At the DFT-r2SCAN level, Cs2N2Cl [C2/m, #12] shows an E(first peak) − E(first inflection) of 0.5 eV.
At the DFT-r2SCAN level, sinoite (disilicon dinitride oxide) shows an E(first peak) − E(first inflection) of 0.8 eV.